Simulation summary

1. TaPd12Al3 (P4/mmm): r²SCAN density of states at the Fermi level with spin-orbit coupling 0.46 per eV per atom